With PBEsol ΔSCF on r2SCAN+rVV10 geometries, we obtain for a surface Ir atom (bonded to 9 Ir, and to W of the adsorbate; 0.1 Å above the adsorbate-free surface's top heavy atom) beside intact adsorbed W(NtBu)2(NMe2)2 on adsorbate-free Ir(111) (adsorbate coverage of 0.63 per nm²) (remark: its lab check passed, but had no case like this) a core-level Ir 4f7/2 binding energy (from the Fermi level, calibrated to one measured line) of 60.38 eV and a core-level Ir 4f7/2 binding-energy shift (relative to the substrate's own line) of -0.43 eV.